Computed values

According to r2SCAN+rVV10, copper at the cadmium position in hexagonal CdS has a number of unpaired electrons (q = 0) of 1 and a number of unpaired electrons (q = -1) of 0.0. According to DFT-r2SCAN, carbon at the boron position in zinc blende BP has a number of unpaired electrons (q = +1) of 0.0, a number of unpaired electrons (q = 0) of 1 and a C site-projected magnetic moment inside the PAW augmentation sphere, defect charge 0 of 0.08 μ_B.